Calculations on an O atom (bonded to 1 In, 1 Ga and 1 Zn; 4.00 Å from the defect) at an O vacancy (charge 0; the missing O was bonded to 2 In and 2 Zn; nearest metals Zn at 1.7 Å, In at 1.9 Å, In at 2.1 Å, Zn at 2.6 Å and Zn at 3.2 Å) in a-InGaZnO$_4$ model prepared by cooling at 270 K/ps with r2SCAN (remark: such values missed their lab check; a learned potential made the glass) yield a quadrupole coupling C_Q of ¹⁷O of 4.79 MHz and a field-gradient asymmetry η of 0.40.